Calculated properties

Q: What does PBEsol on HSE06 geometries give for a substitutional Ag impurity (Ag_{C}) in cubic C in Fd-3m (charge -1, spin 1, about C3v symmetry, nucleus: C with 4 C at 1.54 to 1.57 Å, 2.93 Å from the atom with the most spin, mean of 6 alike)?
A: The isotropic ¹³C hyperfine coupling a is 3.69 MHz, the axial ¹³C hyperfine coupling b (A∥ = a + 2b) is 0.58 MHz and the net spin on the atom (in its Voronoi cell) is 0.009 electrons.

Task: estimate the DFT-HSE06 result for a substitutional Rh impurity at the Si site (Rh_{Si}) in 4H-CSi in P63mc (4H polytype, charge -2, spin 3/2, on the hexagonal site of Si, about C3v symmetry, nucleus: C with 4 Si at 1.86 to 1.91 Å, 4.77 Å from the atom with the most spin, mean of 9 alike).
Answer: isotropic ¹³C hyperfine coupling a 5.86 MHz, axial ¹³C hyperfine coupling b (A∥ = a + 2b) 0.72 MHz, net spin on the atom (in its Voronoi cell) 0.019 electrons, net s spin on the atom (in its PAW sphere) 0.003 electrons and net p spin on the atom (in its PAW sphere) 0.010 electrons